Calculated properties

Task: estimate the HSE06 result for substitutional magnesium on the lead site in intermetallic LaPdPb (P31m) (1 in 9) (remark: doubtful: it includes the strain energy of another functional's geometry).
Answer: substitution energy E<sub>sub</sub> 0.52 eV

Q: What does HSE12 give for the (11-20) surface of Cd<sub>3</sub>Mg<sub>2</sub>SeTe<sub>4</sub> (R3m) (6.8 Å film)?
A: The CBM depth below vacuum is 3.36 eV.

Q: What does PBEsol give for Cd substituting for Ag (2-fold site) in AgSbS2 (P-1) (1 in 8)?
A: The substitution energy E<sub>sub</sub> is 0.13 eV.

Q: What does PBEsol give for K2HfH6 (P-62m)?
A: The effective mass of electrons is 1.28 mₑ.

Task: estimate the optPBE-vdW result for Au5Ga2SnPb (Cm).
Answer: electronic DOS in a window of about ±0.4 eV centered on the Fermi energy 0.368 states/eV per atom

Task: estimate the r²SCAN result for the (010) surface of O<sub>3</sub>SiZn (Pnc2) (10.8 Å film).
Answer: calculated smallest valence-to-conduction band gap at the same k-point 3.474 eV

Q: What does HSE06 give for the (110) surface of AsGaInSb (P222<sub>1</sub>) (13.0 Å film)?
A: The CBM depth below vacuum is 3.90 eV.

Task: estimate the r2SCAN-L result for a neutral germanium-on-tellurium antisite (next to 3 Ag and 3 Sb) in Ag<sub>4</sub>GeSb<sub>3</sub>Te<sub>8</sub> (R-3m) (32-atom cell, from the pure elements) (remark: doubtful: it includes the strain energy of another functional's geometry).
Answer: defect formation enthalpy ΔH<sub>f</sub> 1.00 eV